Ga3Al3AgSr (space group P4mm, No. 99)
functional: WC
density of states within about 0.4 eV of the Fermi level: 0.272 states/eV per atom

MoTiS4 (space group P-6m2, No. 187)
functional: DFT-LDA
density of states within about 0.4 eV of the Fermi level: 0.281 states/eV per atom

Al3Ca4Si (space group Pmm2, No. 25), Ga-for-Si substitution, 1 of 4 replaced
functional: r²SCAN+SOC
density of states within about 0.4 eV of the Fermi level: 0.542 states/eV per atom

BiSnSc4N2 (space group P-6m2, No. 187), neutral Sn on the Sc site (site 1 of 2), 32-atom supercell
functional: DFT (PBEsol)
density of states within about 0.4 eV of the Fermi level: 0.412 states/eV per atom

PtNi8Si3 (space group P-1, No. 2), middle dopant pair
functional: DFT (r2SCAN)
density of states within about 0.4 eV of the Fermi level: 0.679 states/eV per atom

GaCuLaMg (space group F-43m, No. 216), In-for-Mg substitution, 1 of 8 replaced
functional: r²SCAN+rVV10+SOC
density of states within about 0.4 eV of the Fermi level: 0.408 states/eV per atom

AlMn2Cr (space group P4/mmm, No. 123), Ga-for-Al substitution, 12.5% Ga-doped
functional: r²SCAN+rVV10
remark: doubtful
density of states within about 0.4 eV of the Fermi level: 0.666 states/eV per atom
spin polarisation near the Fermi level: -32.66 %
net spin moment of the cell: 33.02 μB
largest spin moment on one atom: 3.685 μB

Zn2AgLa (space group Fm-3m, No. 225)
functional: DFT (r2SCAN)
density of states within about 0.4 eV of the Fermi level: 0.445 states/eV per atom

Nb3ZrC3 (space group R3m, No. 160), Ti-for-Zr substitution, 1 of 4 replaced
functional: r²SCAN+SOC
density of states within about 0.4 eV of the Fermi level: 0.526 states/eV per atom

Ta2CSb2 (space group R-3m)
functional: mBEEF
density of states within about 0.4 eV of the Fermi level: 0.435 states/eV per atom

Zn2BaGeSi (space group I4mm, No. 107), neutral Ge monovacancy, 25-atom supercell
functional: r²SCAN+SOC
density of states within about 0.4 eV of the Fermi level: 0.232 states/eV per atom

ZrCo2Si2 (space group I4/mmm, No. 139), Zn-for-Zr substitution, 1 of 5 replaced
functional: hybrid DFT (HSE06)
density of states within about 0.4 eV of the Fermi level: 0.276 states/eV per atom